Calculations on the point defect V_Se^× (site 2 of 4) in MgZn2Se2Te [P3m1, trigonal] (relative to the pure elements, supercell of 48 atoms) with DFT-PBEsol yield an E_form of 3.59 eV.

Calculations on the point defect V_O^× in Ra2FeTaO6 [Fm-3m, cubic] (40-site supercell) with DFT-HSE06 (remark: not the ground state; doubtful) yield a computed largest energy gap near the Fermi level of 1.243 eV.

Calculations on the tetragonal gadolinium niobate (001) surface (slab thickness = 8.3 Å) with N12 yield a total magnetic moment per atom of 1.17 μ_B/atom.

Calculations on the point defect Sn_Sb in RaSb2O6 [P-31m, trigonal] (on 1 of 12 sublattice sites) with r²SCAN+rVV10 yield a total magnetic moment per cell of 1 μB and a highest spin magnetic moment among all atomic sites of 0.118 μB.

Calculations on the BZrN2Cl (100) surface [I-4m2, tetragonal] (slab thickness = 3.9 Å) with DFT-r2SCAN yield a surface formation energy of 0.41 J/m2.

With DFT-PBEsol, we obtain for Zr4TiPt [Amm2, orthorhombic] a D(E) averaged from about 0.4 eV below to about 0.4 eV above E_F of 1.200 states/eV per atom and an E_mix (ref. Ti5Pt and Zr5Pt, both Cmmm) of 19.68 meV/atom.

Calculations on Ca3Ga4Al2 [C2/m] with DFT-r2SCAN yield a lattice constant a of 10.97 Å, a b-axis lattice constant of 4.390 Å and a unit-cell parameter c of 8.646 Å.

Calculations on Al substituting for In in In3Se4 [P-43m] (8.33% Al) with DFT-PBEsol (remark: doubtful) yield a D(E) averaged from about 0.4 eV below to about 0.4 eV above E_F of 0.371 states/eV per atom.

With rev-vdW-DF2, we obtain for the point defect V_Hf^× (site 3 of 3) in Hf3Ti2S2Se8 [P3m1, trigonal] (relative to the pure elements, supercell of 45 atoms) (remark: doubtful: it includes the strain energy of another functional's geometry) an E_form of 7.11 eV.

With DFT-r2SCAN, we obtain for the point defect Cu_Pd (12-fold site) in La3Pd5Si [C2/m, monoclinic] (on 1 of 20 sublattice sites) a lattice constant a of 10.66 Å, a b-axis lattice constant of 13.23 Å, a unit-cell parameter c of 7.497 Å, an average distance from the dopant site to its 2 nearest neighbors of 2.383 Å and a volumetric strain based on volume per atom of -0.214 %.

Calculations on the AgZn2GaO4 (100) surface [I-42m, tetragonal] (slab thickness = 9.6 Å) with HISS yield a computed E_g (direct) of 2.749 eV.

Calculations on the point defect Sn_Ge (8-fold site) in CaZn4Ge3 [P4/mmm, tetragonal] (on 1 of 12 sublattice sites) with r²SCAN+SOC yield a D(E) averaged from about 0.4 eV below to about 0.4 eV above E_F of 0.171 states/eV per atom.

With r²SCAN+rVV10, we obtain for the point defect Pb_Ti in 1T-titanium diselenide (on 1 of 9 sublattice sites) a D(E) averaged from about 0.4 eV below to about 0.4 eV above E_F of 0.299 states/eV per atom.

Calculations on Ta2Mo [C2/m] with DFT-HSE06 yield a D(E) averaged from about 0.2 eV below to about 0.2 eV above E_F of 0.707 states/eV per atom.

With DFT (LDA), we obtain for the RhAuSn2 (11-20) surface [P-3m1, trigonal] (slab thickness = 10.4 Å) a D(E) averaged from about 0.2 eV below to about 0.2 eV above E_F of 0.494 states/eV per atom.

With DFT-PBEsol, we obtain for the point defect Cu_Pt in A15 V3Pt [Pm-3n, cubic] (on 1 of 8 sublattice sites) an energy of substitution of 1.90 eV.